DFT results

Formula & Case & Method & Result \\
\hline
gaseous CF3COF⁻ & doublet, anion of: trifluoroacetyl fluoride & ωB97X-D3(BJ) & highest Hirshfeld-partitioned spin population at a single F center 0.07; minimum stockholder (Hirshfeld) spin population at an individual C atom 0.10; highest Hirshfeld-partitioned spin population at a single C center 0.49; Hirshfeld spin population on the O atom 0.30 \\
gaseous SiF3(O2CH)⁻ & doublet, anion of: trifluoro(formato)silane & ωB97X-D3(BJ) & highest Hirshfeld-partitioned spin population at a single F center 0.01; Hirshfeld spin population on the formato ligand 0.95 \\
gaseous TaF4(OSiMe3)⁻ & doublet, anion of: tetrafluoro(trimethylsiloxo)tantalum & ωB97X-D3(BJ) & highest Hirshfeld-partitioned spin population at a single F center 0.04; Hirshfeld spin population on the trimethylsiloxo ligand 0.07 \\
gaseous C5F10O⁺ & doublet, cation of: perfluoro(3-methyl-2-butanone) & ωB97X-D3(BJ) & highest Hirshfeld-partitioned spin population at a single F center 0.06; minimum stockholder (Hirshfeld) spin population at an individual C atom 0.01; highest Hirshfeld-partitioned spin population at a single C center 0.14; Hirshfeld spin population on the O atom 0.45 \\